Calculated properties

crystal	system	method	remark	result
a-SiO2 (4.1 OH/nm²)	reaction O-H* + MoF6 → O-MoF5* + HF at a full inhibitor layer of acetic acid (bound by AcOH + OH* → C2H3O2* + H2O; 3.4 per nm²), less one molecule per cell,, 1.45 nm² of surface per supercell	r²SCAN+rVV10	not checked against measurements; one patch of a glass that a learned potential made; the slab has a lower form	transition-state level, with the zero of energy at the separated reactants 0.38 eV; activation energy Ea referenced to the adsorbed state 0.79 eV; adsorbed-product state energy with respect to the isolated reactants -0.51 eV; ΔE_rxn (separated reactants → separated products) -0.06 eV
a-HfO2 (6.7 OH/nm²)	reaction [C2H5O]* + Hf(NMe2)4 → NMe2* + [C2H5O]Hf(NMe2)3 (Hf(NMe2)4 = tetrakis(dimethylamido)hafnium) at a full inhibitor layer of ethanol (bound by EtOH + OH* → C2H5O* + H2O; 5.9 per nm²), less one molecule per cell,, 1.19 nm² of surface per supercell	HSE06-D3(BJ)//r²SCAN+rVV10	not checked against measurements; a higher saddle may lie on the way; an unconfirmed saddle; one patch of a glass that a learned potential made	transition-state level, with the zero of energy at the separated reactants 1.24 eV; activation energy Ea referenced to the adsorbed state 2.18 eV
a-Al2O3 (7.2 OH/nm²)	reaction [CHO2]* + MoO2Cl2 → Cl* + [CHO2]MoO2Cl* at a full inhibitor layer of HCOOH (bound by HCOOH + OH* → CHO2* + H2O; 4.5 per nm²), 1.11 nm² of surface per supercell	ωB97M-V//r²SCAN+rVV10	not checked against measurements; an unconfirmed saddle; one patch of a glass that a learned potential made; the slab has a lower form	transition-state level, with the zero of energy at the separated reactants 0.31 eV; activation energy Ea referenced to the adsorbed state 1.40 eV
bare W(110)	reaction Hf(MeCp)2Me(OMe) → C14H19HfO* + H* (by C-H scission; Hf(MeCp)2Me(OMe) = methoxo(methyl)bis(methylcyclopentadienyl)hafnium) at a full inhibitor layer of pyridine (bound by pyridine → C5H4N* + ½ H2; 4.7 per nm²), 1.48 nm² cell	rev-vdW-DF2//r²SCAN+rVV10	not checked against measurements; the inhibitors move aside, over an unknown barrier	transition-state level, with the zero of energy at the separated reactants 2.16 eV; activation energy Ea referenced to the adsorbed state 2.76 eV; ΔETS, inhibited minus uninhibited surface, each at its best site 4.56 eV
a-Si3N4 with 4.3 NH2/nm² and 4.3 NH/nm²	reaction N-H* + HfCl4 → N-HfCl3* + HCl at a full inhibitor layer of trichloro(propyl)silane (bound by Si(nPr)Cl3 + H* → SiC3H7Cl2* + HCl; 2.6 per nm²), 1.16 nm² of surface per supercell	rev-vdW-DF2//r²SCAN+rVV10	not checked against measurements; an unconfirmed saddle; its edge-sharing tetrahedra may be unusually reactive; one patch of a glass that a learned potential made; the slab has a lower form	transition-state level, with the zero of energy at the separated reactants 1.56 eV; activation energy Ea referenced to the adsorbed state 2.11 eV; ΔETS, inhibited minus uninhibited surface, each at its best site 2.63 eV
clean Ru(0001)	reaction HfCp(NMe2)3 → Hf(C5H5)(NMe2)2* + NMe2* (HfCp(NMe2)3 = (cyclopentadienyl)tris(dimethylamido)hafnium) at a full inhibitor layer of butanoic acid (bound by nPrCOOH → C4H7O2* + ½ H2; 6.3 per nm²), 1.57 nm² of surface per supercell	r²SCAN+rVV10	not checked against measurements; a surface atom is drawn up, over an unknown barrier; an inhibitor lifts off the surface, over an unknown barrier; from a constrained structure, not a true saddle; includes a rearrangement of the surface; its electronic state is in doubt; the inhibitors move aside, over an unknown barrier	transition-state level, with the zero of energy at the separated reactants 6.01 eV; activation energy Ea referenced to the adsorbed state 6.63 eV; ΔETS, inhibited minus uninhibited surface, each at its best site 8.49 eV